Simulation summary

Calculations on the recoil ejection of OH from the surface of hydroxylated anatase TiO2(001), with 4.7 terminal OH per nm² (individual trajectory after a 5.724 eV surface-normal kick toward the vacuum on OH as a whole, linked to the slab by 1 O–Ti bond, its O located 0.75 Å below the uppermost atom, 1.28 nm² cell at 0 K) with r²SCAN molecular dynamics yield a rise of the OH (at 6.93 fs) of 0.53 Å, a rise of the OH (at 15.15 fs) of 1.06 Å, a rise of the OH (at 24.15 fs) of 1.51 Å, a rise of the OH (at 37.65 fs) of 2.03 Å and a rise of the OH (at 54.15 fs) of 2.50 Å.

Calculations on the recoil ejection of OH from the surface of non-crystalline HfO₂ carrying OH at 6.7 nm⁻² (one run with OH recoiling as a unit at an initial 8.147 eV along the outward normal, bound to the surface by 2 O–Hf bonds, its O starting 1.41 Å below the uppermost atom, 1.19 nm² supercell at 0 K) with r²SCAN molecular dynamics (remark: a learned potential made the glass) yield a rise of the OH (at 59.66 fs) of 3.55 Å, a rise of the OH (at 71.66 fs) of 4.04 Å and a rise of the OH (at 83.66 fs) of 4.51 Å.